Cs2Sc2TiSe6 [C2/m] | r2SCAN+rVV10 | m*_DOS (electrons) 2.7 m_e | effective density of states in the conduction band at 300 K 1.1e+20 cm^-3 | CB1–CB2 separation 0.10 eV | mh* 0.49 m_e | effective hole mass for density of states calculations 1.5 m_e | valence-band effective DOS at 300 K 4.4e+19 cm^-3